Simulation summary

ZrSn3S8 (P-3m1, trigonal) by rVV10 → calculated min. direct gap 1.352 eV
InGa5N6 (R3, rhombohedral), (11-20) in-plane biaxial strain of +0.8% by GLLB-SC → electron effective mass m* 0.14 m_0
HfZrO4 (P2_1/c, monoclinic) by PBE0@PBE → calculated bandgap energy 6.46 eV
NbS2 (P-3m1, trigonal), (0001) in-plane biaxial strain of +2% by PBE+D3(BJ) → lowest optical phonon frequency at Γ (imaginary shown as negative) 218.6 cm^-1